Computed values

Q: What does r²SCAN give for Hg<sub>2</sub>GeSe<sub>4</sub> (Ama2) (remark: doubtful: it includes the strain energy of another functional's geometry)?
A: The E<sub>f</sub> is -0.2 eV/atom.

Q: What does PBE give for Ce<sub>2</sub>ZrO<sub>6</sub> (Immm)?
A: The calculated lowest direct band-gap energy E<sub>dir</sub> is 1.947 eV.

Q: What does LDA give for ZrNb<sub>4</sub>C<sub>2</sub>N<sub>3</sub> (R3m)?
A: The calculated band gap E<sub>g</sub> is 0.0 eV.

Task: estimate the PBEsol result for WTi<sub>3</sub>Si<sub>2</sub>Ge<sub>2</sub> (Pm) (remark: doubtful: the average over energy may be far from the value at the Fermi level itself, and can even change the other way).
Answer: N(E) within ~0.2 eV of E<sub>F</sub> 0.527 states/eV per atom

Q: What does PBE+rVV10L give for ordered InAs<sub>0.5</sub>Sb<sub>0.5</sub> (P4mm) (starting from the P4mm structure)?
A: The E<sub>f</sub> is 0.0 eV/atom.

Task: estimate the PBE result for WVO<sub>4</sub> (Cmmm) (remark: doubtful: it includes the strain energy of another functional's geometry).
Answer: E<sub>f</sub> -2.1 eV/atom

Q: What does SevenNet-l3i5 (machine-learned potential) give for MoCo<sub>2</sub>Al (Fm-3m) (ε_[001] = +1.5%, uniaxial)?
A: The volume per atom is 13 Å³/atom.

Q: What does PBE give for Ga<sub>3</sub>AlN<sub>3</sub>P (P3m1)?
A: The E<sub>f</sub> is -0.4 eV/atom.

Q: What does TPSS give for ZrNb5N6 (Cmmm) (at 3 GPa)?
A: The N(E) within ~0.4 eV of E<sub>F</sub> is 0.436 states/eV per atom.

Task: estimate the PBE result for Ag<sub>3</sub>I<sub>2</sub>Br (P-6m2).
Answer: calculated lowest direct band-gap energy E<sub>dir</sub> 0.835 eV

Task: estimate the r²SCAN result for ordered GaP<sub>0.375</sub>As<sub>0.625</sub> (P2) (-2.25% [100] uniaxial strain, lateral dimensions fixed).
Answer: avg. NN distance r<sub>NN</sub> 2.374 Å, minimum distance from P to its nearest neighbors 2.345 Å and longest P bond length in the first coordination shell 2.371 Å

Q: What does PET-OMat-S (machine-learned potential) give for Nb<sub>4</sub>VN<sub>5</sub> (R-3m)?
A: The lowest zone-center optical phonon frequency (negative if imaginary) is -86.49 cm-1.

Task: estimate the PBE result for Al<sub>2</sub>O<sub>3</sub> (R3m) (ε_[11-20] = -0.75%, uniaxial).
Answer: cell parameter a 3.039 Å, c lattice constant 17.52 Å, theoretical density 3.648 g/cc, avg. NN distance r<sub>NN</sub> 1.879 Å, minimum distance from O to its nearest neighbors 1.749 Å and longest O bond length in the first coordination shell 2.019 Å
In experiments on unstrained Al2O3 (corundum, R-3c), the density is 3.99 g/cm³ (ruby).

Task: estimate the PBE result for Ta3Ge4Si2 (C222).
Answer: N(E) within ~0.2 eV of E<sub>F</sub> 0.365 states/eV per atom

Task: estimate the PBEsol result for SrPbBiTaO<sub>6</sub> (Amm2) (0% unlike-species pairs, Amm2 ordering).
Answer: volume per atom 17 Å³/atom

Task: estimate the PBE result for Nb<sub>2</sub>W<sub>2</sub>SSe<sub>7</sub> (P3m1).
Answer: N(E) within ~0.4 eV of E<sub>F</sub> 0.385 states/eV per atom

Task: estimate the PBEsol result for MgCdZnO<sub>3</sub> (P3m1).
Answer: volume per atom 11 Å³/atom

Task: estimate the PBE result for La3Ta2N3O4 (I-4m2) (remark: doubtful: it includes the strain energy of another functional's geometry).
Answer: E<sub>f</sub> -2.3 eV/atom

Task: estimate the PBEsol result for NaCoCl<sub>3</sub> (Cmcm) ((001)-plane biaxial strain: +1.6%).
Answer: maximum local spin moment 2.468 μ_B

Q: What does BLYP+D3(BJ) give for beta-Mg<sub>3</sub>As<sub>2</sub>?
A: The C<sub>33</sub> is 111.0 GPa, the C<sub>44</sub> is 34.56 GPa, the isotropic Poisson ratio (VRH) is 0.284, the longitudinal acoustic velocity (polycrystalline average) is 5.410 km/s, the speed of sound (shear waves, polycrystal) is 2.973 km/s and the Debye temperature from elastic wave velocities is 362.4 K.

Q: What does PBEsol give for CuPt-ordered InGaP2 (R3m)?
A: The Hill shear modulus is 39.92 GPa, the E<sub>Hill</sub> is 101.4 GPa, the C<sub>11</sub> is 131.1 GPa, the C<sub>12</sub> is 45.21 GPa and the C<sub>13</sub> is 39.83 GPa.

Q: What does SevenNet-0 (machine-learned potential) give for PdTeSe (P2<sub>1</sub>/c) (ε_[001] = -0.8%, uniaxial) (remark: doubtful: this method may have relaxed the cell to another structure than the given one)?
A: The strain energy is 0.088 meV per atom and the uniaxial stress (+ tensile, − compressive) is -0.161 GPa.

Task: estimate the PBE+D3(BJ) result for TiNb<sub>2</sub>S<sub>4</sub>Se<sub>2</sub> (P-3m1).
Answer: theoretical density 5.047 g/cc, avg. NN distance r<sub>NN</sub> 2.476 Å, cell parameter a 3.370 Å, c lattice constant 17.39 Å and ⟨d<sub>NN</sub>⟩ (Nb site, 6-fold coordination) 2.530 Å

Task: estimate the PBEsol result for In4Al3P3As4 (R3m) (+1% biaxial strain in the (0001) plane).
Answer: (0001) out-of-plane strain -0.571 %